gas-phase reaction SiOI2⁻ → SiI2⁻ + O
functional: ωB97M-V//ωB97X-D3(BJ)
remark: not checked against measurements
D(0 K): 5.87 eV

the gas-phase dissociation TeH(NHMe)⁺ → Te(NHMe)⁺ + H
functional: ωB97M-V//ωB97X-D3(BJ)
remark: not checked against measurements; a ground state's spin is unsure; spin-contaminated
D(0 K): 2.52 eV

gas-phase reaction WFCl3⁻ → WFCl2⁻ + Cl
functional: ωB97M-V//ωB97X-D3(BJ)
remark: not checked against measurements; a ground state's spin is unsure
D(0 K): 4.60 eV

gas-phase fragmentation reaction [ZrF3(OH)]⁺ → [OH]⁺ + ZrF3
functional: ωB97M-V//ωB97X-D3(BJ)
remark: not checked against measurements
D(0 K): 6.72 eV

the gas-phase dissociation SnH(NH2)⁻ → Sn(NH2) + H⁻
functional: ωB97M-V//ωB97X-D3(BJ)
remark: not checked against measurements
D(0 K): 2.43 eV

the gas-phase dissociation Cu(vtms)⁺ (rearranged) → Cu + SiMe3(vinyl)⁺, vtms: vinyltrimethylsilane
functional: ωB97M-V//ωB97X-D3(BJ)
remark: not checked against measurements; unsure, as CCSD(T) disagrees
D(0 K): 4.14 eV

gas-phase dissociation Rh(OMe)⁻ → Rh⁻ + OCH3
functional: ωB97M-V//ωB97X-D3(BJ)
remark: not checked against measurements; a ground state's spin is unsure; spin-contaminated; an atom's spin-orbit lowering may be too small
D(0 K): 2.61 eV

gas-phase unimolecular decomposition of the GeCl3I cation to GeCl2I + Cl⁺
functional: ωB97M-V//ωB97X-D3(BJ)
remark: not checked against measurements
D(0 K): 6.82 eV

gas-phase dissociation GaMe(SMe)⁺ → Ga(SMe) + CH3⁺
functional: ωB97M-V//ωB97X-D3(BJ)
remark: not checked against measurements
D(0 K): 4.52 eV

gas-phase dissociation InMe(OH)⁺ → InMe + OH⁺
functional: ωB97M-V//ωB97X-D3(BJ)
remark: not checked against measurements
D(0 K): 8.76 eV

gas-phase unimolecular decomposition of the PdOBr cation to PdBr + O⁺
functional: ωB97M-V//ωB97X-D3(BJ)
remark: not checked against measurements; a ground state's spin is unsure; spin-contaminated
D(0 K): 6.06 eV

gas-phase dissociation GeH(SiH3)⁺ (rearranged) → GeH + SiH3⁺
functional: ωB97M-V//ωB97X-D3(BJ)
remark: not checked against measurements
D(0 K): 2.49 eV